Computed values

We ran rigid-ion Morse (force field) on SnSiO4 [P2] (+3% uniaxial strain along [100], other dimensions held) and found that its ΔE vs. the undeformed cell is 2.913 meV/atom and its σ (uniaxial, tension positive) is 2.090 GPa.
When CdHg$_{2}$Zn$_{2}$S$_{5}$ [Imm2, no. 44] (+1.5% biaxial strain in the (010) plane, other dimensions held) is calculated with PET-MAD-S 1.6 (machine-learned potential), the ΔE vs. the undeformed cell is 4.339 meV/atom and the avg. in-plane stress (+ = tension) is 1.928 GPa.